Simulation summary

Calculations on MoCl5 adsorbed on amorphous Si2N2O with 1.7 NH2, 3.4 OH and 3.4 NH per nm² (1.18 nm² cell) with r2SCAN+rVV10 (remark: includes a surface proton's move; one patch of a glass that a learned potential made; the slab has a lower form) yield a harmonic-limit adsorption entropy at 250 °C, 1 bar of -205 J/(mol K).